C4P2F12 (P-1) was studied in G0W0 from r2SCAN, where its computed G0W0+SOC direct band gap equals 7.30 eV and its computed energy of the minimum direct gap above Eg in G₀W₀ with SO coupling equals 0.16 eV.

KSbTe2 (R-3m) was studied in G0W0 from r2SCAN (with r2SCAN's spin-orbit coupling added), where its computed G0W0+SOC direct band gap equals 1.55 eV and its computed energy of the minimum direct gap above Eg in G₀W₀ with SO coupling equals 0.38 eV.